crystal	symmetry	case	theory	remark	result
CoSn8	P-62m	(10-10) surface, 20.8 Å film	r²SCAN	-	E_surf 0.25 J m⁻²
Pd₃As	P1, triclinic	neutral Va_As center, 32-site supercell, μ_Pd at the Pd-rich limit	HSE	doubtful: it includes the strain energy of another functional's geometry	E_f 0.68 eV
Fe₄Co₃	R3̄m, rhombohedral	-	GGA-PBEsol	-	density of states N(E) averaged over approximately EF ± 0.2 eV 0.645 states/eV per atom; spin polarisation near the Fermi level -51.89 %; Hill shear modulus 109.1 GPa; E_Hill 281.0 GPa; elastic stiffness coefficient c11 394.7 GPa; elastic stiffness coefficient c12 152.1 GPa
Ni6ZnGa8	R-3	-	GGA-PBEsol	-	bulk modulus 143 GPa
Ta2Nb2CrN5	I4mm	-	GGA-PBEsol	not the ground state	mean atomic volume 10.2 A^3/atom
Cs₂Mn₃Se₄	Ibam, orthorhombic	-	TM	not the ground state	maximum site-projected spin moment 4.359 Bohr magnetons
TiWO₃	C2/m, monoclinic	-	MS0	-	theoretical bandgap 0.00 eV
(001) Ba₂Mg₂Ga surface	C2/c, monoclinic	11.2 Å thin film	r²SCAN+D3(BJ)	-	work function 2.74 eV
(112̄0) Co₂Ag₂Cu surface	R3m, rhombohedral	4.0 Å thin film	PBEsol+DMFT	-	max. long-lived d moment (PM state) 1.822 Bohr magnetons; largest instantaneous d-shell magnetic moment 1.937 Bohr magnetons
In7As3Sb4	C2/m	Si substituting for In (next to 1 As and 5 Sb), 1 in 21	PET-OMAD-S (machine-learned potential)	-	substitution energy E_sub 0.51 eV
V₃SeS₃	Cm, monoclinic	-	MACE-MPA-0 (machine-learned potential)	-	E_form -0.91 eV atom⁻¹
(010) Pt₂Au₂Cu₃ surface	P1̄, triclinic	10.7 Å thin film	HSE	-	theoretical bandgap 0.00 eV
PtRh2S4	I41/amd	Bi substituting for S, 1 in 16	GGA-PBEsol	-	density of states N(E) averaged over approximately EF ± 0.4 eV 0.453 states/eV per atom
(101̄0) HCoO₂ surface	R3̄m, rhombohedral	4.1 Å thin film	TM	doubtful: it includes the strain energy of another functional's geometry	E_surf 2.18 J m⁻²
Ga₅Al₃TeSe₇	P3m1, trigonal	-	MACE-MPA-0+D3(BJ) (machine-learned potential)	-	elastic stiffness coefficient c44 12.59 GPa; VRH Poisson's ratio 0.272
InGa₂N₂As	P3m1, trigonal	neutral Va_Ga center (next to 4 As), 48-atom cell, chemical potentials of the pure elements	DFT-LDA	doubtful: it includes the strain energy of another functional's geometry	E_f -0.07 eV
(100) Y₃Ir surface	Pnma, orthorhombic	7.2 Å thin film	TM	-	work function 3.09 eV
Cu₆Zn₃Sn₃S₈Se₄	Cm, monoclinic	-	HISS	-	theoretical maximum bandgap in the neighbourhood of the Fermi energy 1.602 eV; theoretical ε(lowest unoccupied) − ε(highest occupied) 1.602 eV
Cd₈O₂Se₅S	P1, triclinic	-	HSE	-	mean atomic volume 24.9 A^3/atom
(010) K₂W₂O₇ surface	P2₁/c, monoclinic	13.7 Å thin film	r²SCAN	-	ionization energy 5.81 eV
hexagonal PtSn	-	Co_Sn center, 1 in every 16 substituted	WC	-	density of states N(E) averaged over approximately EF ± 0.4 eV 0.469 states/eV per atom; spin polarisation near the Fermi level -21.58 %; net spin magnetic moment per cell 2.09 Bohr magnetons; maximum site-projected spin moment 1.996 Bohr magnetons
(101̄1) IrPt₃Ni₃ surface	R3̄, rhombohedral	11.0 Å thin film	DFT-LDA	-	magnetization M 0.37 Bohr magnetons per atom
(101̄1) Li₄CaSb₂ surface	R3̄m, rhombohedral	7.9 Å thin film	HSE	-	E_surf 0.58 J m⁻²
Sc₅Se₄S	Immm, orthorhombic	neutral Va_Se center (site 2 of 2), 30-atom cell, chemical potentials of the pure elements	PET-OMat-S (machine-learned potential)	-	E_f 3.58 eV
(010) Pb₃SnS₄ surface	P2₁/m, monoclinic	6.2 Å thin film	HSEsol	doubtful: it includes the strain energy of another functional's geometry	E_surf 0.45 J m⁻²
(101̄0) CoNi₃ surface	R3̄m, rhombohedral	4.9 Å thin film	GGA-PBEsol	-	work function 4.82 eV
TaNb₄Ge₃	C2/c, monoclinic	neutral Nb_Ta center, supercell size: 32 atoms	HSE	-	density of states N(E) averaged over approximately EF ± 0.4 eV 0.414 states/eV per atom
Sr4In2Au6SnGe7	I-42m	-	PET-OMAD-S (machine-learned potential)	-	Hill shear modulus 24.39 GPa; E_Hill 65.65 GPa; highest Γ-point phonon frequency of the simulation cell 216.2 1/cm; enthalpy of mixing ΔH_mix from the P4̄m2 end members Sr₂InAu₃Sn₄ and Sr₂InAu₃Ge₄ -0.709 meV per atom; VRH Poisson's ratio 0.346; longitudinal wave speed cL in a polycrystal 3.388 km/s
WMo₅Al₂	P4̄m2, tetragonal	Mn_W center, 1 in every 4 substituted	SevenNet-0 (machine-learned potential)	-	substitution energy E_sub 0.28 eV
Ba₃SrTa₂O₉	P6₃/m, hexagonal	-	r²SCAN+D3(BJ)-ATM	-	theoretical maximum bandgap in the neighbourhood of the Fermi energy 4.671 eV; theoretical ε(lowest unoccupied) − ε(highest occupied) 4.671 eV
(010) Ba₂SrIn₂As₄ surface	C2/m, monoclinic	8.7 Å thin film	HSE	doubtful: it includes the strain energy of another functional's geometry	E_surf 0.70 J m⁻²
KAgCdS₂	P2/c, monoclinic	neutral Sᵢ center, 30-atom cell, chemical potentials of the pure elements	HSE	-	E_f 0.59 eV